Calculated properties

formula & case & theory & remark & minimum pseudocubic lattice parameter [Å] & pseudocubic lattice parameter b_pc, with a_pc ≤ b_pc ≤ c_pc [Å] & largest pseudocubic lattice parameter [Å] \\
\hline
tetragonal (P42/nmc) HfO2 with Sc on 12.5% of the cation sites and compensating vacancies on 3.12% of the O sites & clamped to the polar phase's (111) plane at -2% biaxial strain, in its own lowest orientation, one quasi-random Hf28Sc4O62 cell & r2SCAN & not checked against measurements; the tetragonal cell is distorted, and is tetragonal only on average & 5.063 & 5.068 & 5.147 \\
Si:Hf0.5Zr0.5O2, monoclinic P21/c, with Si on 6.25% of cation sites and uncompensated V_O on 1.56% of O sites & cell and ions relaxed to zero stress, single Hf15Zr15Si2O63 SQS cell & r2SCAN & not checked against measurements & 5.119 & 5.133 & 5.355 \\
monoclinic HfO2, space group P21/c, doped with beryllium (6.25% of cation sites) and containing 3.12% compensating oxygen vacancies & cell and ions relaxed to zero stress, single Hf30Be2O62 SQS cell & LDA & not checked against measurements & 5.063 & 5.101 & 5.242 \\
P42/nmc-phase HfO2 whose cation sites are 12.5% Nd and whose O sites are 3.12% vacant, the vacancies compensating the dopant & cell and ions relaxed to zero stress, single Hf28Nd4O62 SQS cell & LDA & not checked against measurements; the tetragonal cell is distorted, and is tetragonal only on average & 5.068 & 5.072 & 5.100 \\
tetragonal (P42/nmc) Hf0.5Zr0.5O2 with Y on 6.25% of the cation sites and compensating vacancies on 1.56% of the O sites & clamped to the polar phase's (111) plane at -3% biaxial strain, in its own lowest orientation, one quasi-random Hf15Zr15Y2O63 cell & r2SCAN+rVV10 & not checked against measurements; the tetragonal cell is distorted, and is tetragonal only on average & 5.104 & 5.131 & 5.307 \\
tetragonal (P42/nmc) Hf0.5Zr0.5O2 with Si on 6.25% of the cation sites & clamped to the polar phase's (111) plane at -1% biaxial strain, in its own lowest orientation, one quasi-random Hf15Zr15Si2O64 cell & r2SCAN & not checked against measurements; the tetragonal cell is distorted, and is tetragonal only on average & 5.070 & 5.096 & 5.236 \\
monoclinic HfO2, space group P21/c, doped with scandium (6.25% of cation sites) and containing 1.56% compensating oxygen vacancies & polar-phase (111) in-plane lattice, ε_∥ = -2%, this phase in its lowest-energy epitaxial orientation, single quasirandom Hf30Sc2O63 supercell & r2SCAN & not checked against measurements; the monoclinic phase is strongly distorted & 5.036 & 5.148 & 5.343 \\
antipolar orthorhombic (Pbca) ZrO2 with Sc on 3.12% of the cation sites and Nb on 3.12% of the cation sites & stress-free, one quasi-random Zr30ScNbO64 cell & r2SCAN & not checked against measurements & 5.037 & 5.092 & 5.262 \\
antipolar orthorhombic (Pbca) ZrO2 with Fe on 6.25% of the cation sites and compensating vacancies on 1.56% of the O sites & stress-free, one quasi-random Zr30Fe2O63 cell & r2SCAN & not checked against measurements & 5.040 & 5.099 & 5.249 \\
polar orthorhombic (Pca21) ZrO2 with Gd on 6.25% of the cation sites and compensating vacancies on 1.56% of the O sites & clamped to the polar phase's (001) plane at -1% biaxial strain, in its own lowest orientation, one quasi-random Zr30Gd2O63 cell & r2SCAN & not checked against measurements & 5.048 & 5.172 & 5.239 \\
ZrO2 + 12.5 at.% Gd (cation basis), orthorhombic Pbca, antipolar, with 3.12% of O sites empty to balance the dopant charge & cell and ions relaxed to zero stress, single Zr28Gd4O62 SQS cell & r2SCAN & not checked against measurements & 5.104 & 5.167 & 5.295 \\
P42/nmc-phase ZrO2 whose cation sites are 6.25% Mg and whose O sites are 3.12% vacant, the vacancies compensating the dopant & polar-phase (111) in-plane lattice, ε_∥ = 0%, this phase in its lowest-energy epitaxial orientation, single quasirandom Zr30Mg2O62 supercell & r2SCAN+rVV10 & not checked against measurements & 5.077 & 5.079 & 5.180 \\